Within MS-PBEl, Hf4C [No. 221] is found to have a formation energy of -0.3 eV per atom.

Within LAK, K2Al2P2S [No. 12] (remark: doubtful: it includes the strain energy of another functional's geometry) is found to have a formation energy of -1.0 eV per atom.